Computed values

We ran r²SCAN on AuCuSn2 [P3m1] and found that its cell volume per atom is 20.7 Å^3/atom.
We ran PET-MAD-S 1.6 (machine-learned potential) on WS3 [P-421m] (remark: doubtful) and found that its cell volume per atom is 33.3 Å^3/atom.
We ran HSE06@PBE on orthorhombic perovskite KNbO3 (under uniaxial strain of -1% in the [100] direction) and found that its calculated electronic band gap is 4.11 eV.
When HfTa4C5 [C2/m] is calculated with GGA-PBEsol, the d_min(C–first shell) is 2.214 angstrom and the longest C bond length in the first coordination shell is 2.264 angstrom.
When a two-dimensional structure of InGaSe3 (uniaxially strained in-plane by +2%, normal to a shortest lattice vector) is calculated with GGA-PBEsol (remark: doubtful), the electron affinity χ is 5.77 eV.
When IrRhNiAl3 [P3m1] is calculated with MACE-MPA-0 (machine-learned potential), the cell volume per atom is 13.3 Å^3/atom.
We ran SevenNet-l3i5 (machine-learned potential) on B1 InSe and found that its ΔE_f is -0.43 eV/atom. As measured, InSe (phase not stated) has a formation enthalpy of -118 kJ/mol (powder, 298.15 K, uncertainty 13 kJ/mol, auxiliary data not documented, oxygen combustion calorimetry).
We ran r2SCAN+D3(BJ) on carobbiite (KF) (+2.4% equibiaxial strain in (001)) and found that its strain energy per atom is 4.802 meV per atom and its average in-plane normal stress (+ tensile, − compressive) is 1.917 GPa.